First-principles data

| Compound | System | Theory | Remark | Result |
|---|---|---|---|---|
| amorphous InZnO_x (In/Zn = 2/1) | Zn atom (neighbours O at 1.90, 1.94, 1.95 and 2.07 Å; nearest metal In at 2.97 Å; 4.34 Å from the defect) at interstitial H (charge 0; as H on metal; nearest metals Zn at 1.7 Å, In at 2.1 Å, Zn at 3.0 Å, Zn at 3.3 Å and In at 3.4 Å) | LAK on r²SCAN geometries | a learned potential made the glass; the structure isn't a minimum in HSE06; the isotropic part lacks core polarization; this form is never the stable one in HSE06 | isotropic ⁶⁷Zn hyperfine coupling -0.5 MHz; principal ⁶⁷Zn hyperfine value (smallest in size) -2.9 MHz; principal ⁶⁷Zn hyperfine value (middle in size) -4.8 MHz; principal ⁶⁷Zn hyperfine value (largest in size) 6.3 MHz |
| amorphous GaZnO_x (Ga/Zn = 1/5) | Zn atom (neighbours O at 1.94, 1.97, 1.99 and 2.16 Å; H at 1.77 Å; nearest metal Zn at 2.69 Å; 1.77 Å from the defect) at interstitial H (charge 0; as H on metal; nearest metals Zn at 1.8 Å, Zn at 1.8 Å, Zn at 2.6 Å, Zn at 2.7 Å and Zn at 3.1 Å) | LAK on r²SCAN geometries | a learned potential made the glass; the structure isn't a minimum in HSE06; the isotropic part lacks core polarization; this form is never the stable one in HSE06 | isotropic ⁶⁷Zn hyperfine coupling -50.0 MHz; principal ⁶⁷Zn hyperfine value (smallest in size) -33.8 MHz; principal ⁶⁷Zn hyperfine value (middle in size) -53.6 MHz; principal ⁶⁷Zn hyperfine value (largest in size) -62.7 MHz |
| amorphous In-Ga-Zn oxide (In:Ga:Zn = 1:1:4) | Zn atom (neighbours O at 1.90, 1.91 and 1.98 Å; nearest metal Zn at 2.86 Å; 2.0 Å from the defect) at an O vacancy (charge +1; the missing O was bonded to 4 Zn; nearest metals Zn at 1.8 Å, Zn at 1.9 Å, Zn at 2.0 Å, Zn at 2.3 Å and Ga at 3.5 Å) | LAK on r²SCAN geometries | not checked against measurements; a learned potential made the glass; the isotropic part lacks core polarization; this form is never the stable one in HSE06 | isotropic ⁶⁷Zn hyperfine coupling 17.3 MHz; principal ⁶⁷Zn hyperfine value (smallest in size) 10.0 MHz; principal ⁶⁷Zn hyperfine value (middle in size) 11.8 MHz; principal ⁶⁷Zn hyperfine value (largest in size) 30.1 MHz |
| amorphous GaZnO_x (Ga/Zn = 1/1) | Zn atom (neighbours O at 1.97, 1.99, 1.99 and 2.04 Å; nearest metal Ga at 2.77 Å; 5.29 Å from the defect) at an O vacancy (charge +1; the missing O was bonded to 2 Ga and 1 Zn; nearest metals Ga at 1.5 Å, Ga at 2.0 Å, Zn at 2.1 Å, Ga at 3.3 Å and Ga at 3.4 Å) | HSE06 on r²SCAN geometries | not checked against measurements; a learned potential made the glass; the isotropic part lacks core polarization; this form is never the stable one in HSE06 | isotropic ⁶⁷Zn hyperfine coupling 10.1 MHz; principal ⁶⁷Zn hyperfine value (smallest in size) 9.7 MHz; principal ⁶⁷Zn hyperfine value (middle in size) 9.7 MHz; principal ⁶⁷Zn hyperfine value (largest in size) 11.1 MHz |
| amorphous Ga-Zn oxide (Ga:Zn = 2:1) | Zn atom (neighbours O at 1.90, 1.97, 1.98 and 2.01 Å; nearest metal Ga at 3.07 Å; 4.41 Å from the defect) at an O vacancy (charge +1; the missing O was bonded to 2 Ga and 1 Zn; nearest metals Ga at 1.6 Å, Zn at 2.0 Å, Ga at 2.5 Å, Zn at 2.9 Å and Ga at 3.1 Å) | HSE06 on r²SCAN geometries | not checked against measurements; a learned potential made the glass; the isotropic part lacks core polarization; this form is never the stable one in HSE06 | isotropic ⁶⁷Zn hyperfine coupling 12.0 MHz; principal ⁶⁷Zn hyperfine value (smallest in size) 11.4 MHz; principal ⁶⁷Zn hyperfine value (middle in size) 11.7 MHz; principal ⁶⁷Zn hyperfine value (largest in size) 12.8 MHz |
| low-density amorphous structure of InGaZnO4 at 5.53 grams per cubic centimetre | Zn atom (neighbours O at 1.88, 1.89 and 1.95 Å; H at 1.82 Å; nearest metal Ga at 3.09 Å; 1.82 Å from the defect) at interstitial H (charge 0; as H on metal; nearest metals Zn at 1.7 Å, Zn at 1.8 Å, Ga at 3.1 Å, Zn at 3.4 Å and Ga at 3.6 Å) | DFT-r2SCAN | a learned potential made the glass; the structure isn't a minimum in HSE06; the isotropic part lacks core polarization; this form is never the stable one in HSE06 | isotropic ⁶⁷Zn hyperfine coupling -43.9 MHz; principal ⁶⁷Zn hyperfine value (smallest in size) -32.9 MHz; principal ⁶⁷Zn hyperfine value (middle in size) -44.9 MHz; principal ⁶⁷Zn hyperfine value (largest in size) -53.8 MHz |
| amorphous In-Ga-Zn oxide (In:Ga:Zn = 1:3:2) | Zn atom (neighbours O at 1.90, 1.95 and 2.09 Å; nearest metal Zn at 2.82 Å; 1.38 Å from the defect) at an O vacancy holding one H (charge 0; as H on metal; the missing O was bonded to 1 Ga and 3 Zn; nearest metals Zn at 1.4 Å, Ga at 1.8 Å, Ga at 3.2 Å, Zn at 3.4 Å and Ga at 3.6 Å) | DFT-r2SCAN | not checked against measurements; a learned potential made the glass; the isotropic part lacks core polarization; this form is never the stable one in HSE06 | isotropic ⁶⁷Zn hyperfine coupling 152 MHz; principal ⁶⁷Zn hyperfine value (smallest in size) 144 MHz; principal ⁶⁷Zn hyperfine value (middle in size) 146 MHz; principal ⁶⁷Zn hyperfine value (largest in size) 166 MHz |
| amorphous GaZnO_x (Ga/Zn = 1/2) | metal with the most spin at interstitial H (charge 0; with a neutral H atom or a hole on O) | DFT-r2SCAN | not checked against measurements; a learned potential made the glass; the isotropic part lacks core polarization; such forms are almost never the stable ones; some sites aren't minima in HSE06; some sites ionize in HSE06 | isotropic ⁶⁷Zn hyperfine coupling (mean over 8 sites where that is Zn) -33.0 MHz; isotropic ⁶⁷Zn hyperfine coupling (lowest of 8 sites where that is Zn) -53.0 MHz; isotropic ⁶⁷Zn hyperfine coupling (highest of 8 sites where that is Zn) 28.0 MHz; scatter (1σ) of the isotropic ⁶⁷Zn hyperfine coupling (over 8 sites where that is Zn) 26 MHz |
| amorphous mixed oxide of indium, gallium and zinc in the atomic proportions 2:1:2 | Zn atom (neighbours O at 1.97, 1.97, 1.98 and 2.03 Å; nearest metal Ga at 2.91 Å; 4.94 Å from the defect) at an O vacancy (charge +1; the missing O was bonded to 1 In, 1 Ga and 1 Zn; nearest metals Ga at 1.8 Å, Zn at 1.9 Å, In at 2.4 Å, Zn at 3.3 Å and Zn at 3.4 Å) | HSE06 on r²SCAN geometries | not checked against measurements; a learned potential made the glass; the isotropic part lacks core polarization; this form is never the stable one in HSE06 | isotropic ⁶⁷Zn hyperfine coupling 15.0 MHz; principal ⁶⁷Zn hyperfine value (smallest in size) 14.0 MHz; principal ⁶⁷Zn hyperfine value (middle in size) 14.3 MHz; principal ⁶⁷Zn hyperfine value (largest in size) 16.6 MHz |
| amorphous mixed oxide of indium, gallium and zinc in the atomic proportions 3:1:2 | Zn atom (neighbours O at 1.87, 1.91, 2.07 and 2.23 Å; H at 1.96 Å; nearest metal Zn at 2.88 Å; 1.96 Å from the defect) at an O vacancy holding two H (charge +1; as two H on metals; the missing O was bonded to 2 In, 1 Ga and 1 Zn; nearest metals In at 2.1 Å, In at 2.1 Å, Ga at 2.3 Å, Zn at 2.8 Å and Ga at 3.3 Å) | HSE06 on r²SCAN geometries | a learned potential made the glass; the isotropic part lacks core polarization; this form is never the stable one in HSE06 | isotropic ⁶⁷Zn hyperfine coupling -48.3 MHz; principal ⁶⁷Zn hyperfine value (smallest in size) -41.3 MHz; principal ⁶⁷Zn hyperfine value (middle in size) -45.3 MHz; principal ⁶⁷Zn hyperfine value (largest in size) -58.3 MHz |
| amorphous GaZnO_x (Ga/Zn = 5/1) | Zn atom (neighbours O at 1.94, 1.98, 2.10, 2.10 and 2.36 Å; nearest metal Ga at 2.81 Å; 7.09 Å from the defect) at an O vacancy holding one H (charge 0; as H on metal; the missing O was bonded to 3 Ga; nearest metals Ga at 1.7 Å, Ga at 1.8 Å, Ga at 2.4 Å, Ga at 3.4 Å and Ga at 3.7 Å) | DFT-r2SCAN | not checked against measurements; a learned potential made the glass; the isotropic part lacks core polarization; this form is never the stable one in HSE06 | isotropic ⁶⁷Zn hyperfine coupling 7.4 MHz; principal ⁶⁷Zn hyperfine value (smallest in size) 6.4 MHz; principal ⁶⁷Zn hyperfine value (middle in size) 6.7 MHz; principal ⁶⁷Zn hyperfine value (largest in size) 9.3 MHz |
| amorphous InZnO_x (In/Zn = 1/3) | Zn atom (neighbours O at 1.91, 1.92 and 2.00 Å; nearest metal Zn at 3.00 Å; 2.01 Å from the defect) at an O vacancy (charge +1; the missing O was bonded to 1 In and 3 Zn; nearest metals Zn at 1.9 Å, Zn at 2.0 Å, Zn at 2.4 Å, In at 2.6 Å and Zn at 3.1 Å) | DFT-r2SCAN | not checked against measurements; a learned potential made the glass; it may ionize in a larger cell; the isotropic part lacks core polarization; this form is never the stable one in HSE06 | isotropic ⁶⁷Zn hyperfine coupling 128 MHz; principal ⁶⁷Zn hyperfine value (smallest in size) 121 MHz; principal ⁶⁷Zn hyperfine value (middle in size) 124 MHz; principal ⁶⁷Zn hyperfine value (largest in size) 141 MHz |
| amorphous InZnO_x (In/Zn = 1/1) | Zn atom (neighbours O at 1.93, 1.99 and 1.99 Å; nearest metal Zn at 2.83 Å; 1.96 Å from the defect) at an O vacancy (charge +1; the missing O was bonded to 1 In and 2 Zn; nearest metals Zn at 1.7 Å, Zn at 2.0 Å, In at 2.4 Å, In at 3.4 Å and Zn at 3.6 Å) | LAK on r²SCAN geometries | not checked against measurements; a learned potential made the glass; the structure isn't a minimum in HSE06; it may ionize in a larger cell; the isotropic part lacks core polarization; this form is never the stable one in HSE06 | isotropic ⁶⁷Zn hyperfine coupling 167 MHz; principal ⁶⁷Zn hyperfine value (smallest in size) 156 MHz; principal ⁶⁷Zn hyperfine value (middle in size) 160 MHz; principal ⁶⁷Zn hyperfine value (largest in size) 186 MHz |
| amorphous mixed oxide of indium, gallium and zinc in the atomic proportions 1:2:1 | Zn atom (neighbours O at 1.99, 2.05, 2.06 and 2.08 Å; H at 1.60 Å; nearest metal Ga at 2.79 Å; 1.6 Å from the defect) at interstitial H (charge 0; as H on metal; nearest metals Zn at 1.6 Å, Ga at 2.6 Å, Zn at 3.2 Å, Ga at 3.4 Å and In at 3.4 Å) | DFT-r2SCAN | a learned potential made the glass; the structure isn't a minimum in HSE06; the isotropic part lacks core polarization; this form is never the stable one in HSE06 | isotropic ⁶⁷Zn hyperfine coupling -39.4 MHz; principal ⁶⁷Zn hyperfine value (smallest in size) -16.8 MHz; principal ⁶⁷Zn hyperfine value (middle in size) -34.2 MHz; principal ⁶⁷Zn hyperfine value (largest in size) -67.1 MHz |
| amorphous mixed oxide of indium, gallium and zinc in the atomic proportions 5:1:6 | Zn atom (neighbours O at 1.94, 1.94, 2.02 and 2.04 Å; nearest metal Zn at 3.04 Å; 4.36 Å from the defect) at interstitial H (charge 0; as H on metal; nearest metals Zn at 1.7 Å, In at 2.5 Å, Zn at 3.1 Å, In at 3.1 Å and In at 3.3 Å) | HSE06 on r²SCAN geometries | a learned potential made the glass; the structure isn't a minimum in HSE06; the isotropic part lacks core polarization; this form is never the stable one in HSE06 | isotropic ⁶⁷Zn hyperfine coupling -2.5 MHz; principal ⁶⁷Zn hyperfine value (smallest in size) -1.0 MHz; principal ⁶⁷Zn hyperfine value (middle in size) -2.8 MHz; principal ⁶⁷Zn hyperfine value (largest in size) -3.6 MHz |
| amorphous In-Ga-Zn oxide (In:Ga:Zn = 2:1:3) | Zn atom (neighbours O at 1.93, 1.93, 1.98 and 2.01 Å; nearest metal Zn at 2.84 Å; 4.86 Å from the defect) at an O vacancy (charge +1; the missing O was bonded to 1 In and 2 Zn; nearest metals In at 1.4 Å, Zn at 2.5 Å, Zn at 2.8 Å, In at 3.0 Å and Zn at 3.2 Å) | DFT-r2SCAN | not checked against measurements; a learned potential made the glass; the isotropic part lacks core polarization; this form is never the stable one in HSE06 | isotropic ⁶⁷Zn hyperfine coupling 18.8 MHz; principal ⁶⁷Zn hyperfine value (smallest in size) 17.2 MHz; principal ⁶⁷Zn hyperfine value (middle in size) 17.5 MHz; principal ⁶⁷Zn hyperfine value (largest in size) 21.7 MHz |